Computed values

Compound, Symmetry, System, lab value, Method, Remark, Result
(001) ThCrS3 surface, Pnma, thickness t = 8.8 Å, -, HISS, not the ground state; doubtful, calculated band gap 1.36 eV
Zr3Ta3Al2C4, P3m1, "tin incorporated on the aluminum sublattice (SnAl) (next to 6 Al, 3 Ta and 3 Zr), 1 in every 6 substituted", -, WC, -, DOS within ~0.4 eV of E_F 0.311 states/eV per atom
(001) SrMgGe surface, Pnma, thickness t = 8.5 Å, -, HSE06, -, ionization potential (IP) 2.50 eV
ordered ZnSe0.25Te0.75, P-43m, "phosphorus incorporated on the selenium sublattice (PSe), 1 in every 4 substituted", -, HSE06, -, calculated largest E_g near the Fermi energy 1.975 eV; calculated HOMO-LUMO gap 0.000 eV
TiNb2Si6, C222, -, -, PBEsol, -, bulk modulus B 177 GPa
TiSn4S5Se5, P3m1, "bromine incorporated on the selenium sublattice (BrSe) (site 3 of 5), 1 in every 15 substituted", -, r2SCAN+D3(BJ), doubtful, ΔE_sub -0.21 eV
Pb4SSe3, Pmm2, "neutral Pb vacancy (site 1 of 3), 32-atom cell", -, rVV10, doubtful, total magnetization of the cell 0.424 μB; highest spin moment of any atom 0.038 μB
Au5Cu6Zn, Immm, -, -, PET-OMAD-S (machine-learned potential), -, Voigt–Reuss–Hill shear modulus 36.94 GPa; VRH-averaged elastic modulus E 102.4 GPa; Poisson's ratio from the Hill-averaged bulk and shear moduli 0.386; longitudinal sound velocity v_l (polycrystalline) 3.738 km/s; transverse wave speed c_T in a polycrystalline solid 1.612 km/s; θ_D^el 225.3 K
Fe9Pt2Ni, P4/mmm, "neutral Ni vacancy, 48-atom cell", -, PBEsol, -, DOS within ~0.4 eV of E_F 1.215 states/eV per atom; spin polarization near the Fermi level -29.81 %; total magnetization of the cell 98.15 μB; highest spin moment of any atom 2.704 μB
Li2SeI6, R-3, "2D form, 1L", -, rVV10, -, energy of cleavage 0.30 J/m²
CaPd3Si2, Imm2, "arsenic incorporated on the silicon sublattice (AsSi) (site 2 of 2), 1 in every 12 substituted", -, BEEF-vdW, doubtful: it includes the strain energy of another functional's geometry, ΔE_sub 0.42 eV
calcite-type ScBO3, -, -, "density = 3.47 g/cm³ (calcite, X-ray), a = 4.76, c = 15.3 Å (G0_1 type)", r2SCAN, -, crystal density 3.439 g/cm3; avg. NN distance r_NN 1.527 Å; cell length a 4.763 Å; length of lattice vector c 15.30 Å; average distance from Sc to its 6 nearest neighbors 2.127 Å
BaMgInGa3, P3m1, -, -, PBEsol, -, DOS within ~0.4 eV of E_F 0.485 states/eV per atom; mixing enthalpy with respect to P6/mmm BaMgGa4 and P6/mmm BaMgIn4 17.08 meV atom⁻¹
Au7Cd2Ga2, C2/m, -, -, r2SCAN, -, volume per atom 18.7 Å^3/atom
Co2Ni3, I4/mmm, -, -, PBEsol, doubtful: it relaxed to a cell whose proportions differ from the given one's by over 8%, transverse wave speed c_T in a polycrystalline solid 3.610 km/s; θ_D^el 548.8 K
(110) HfNb2Mo8 surface, C2/m, thickness t = 9.3 Å, -, vdW-DF3-opt1, doubtful: it includes the strain energy of another functional's geometry, surface energy σ 3.34 J/m²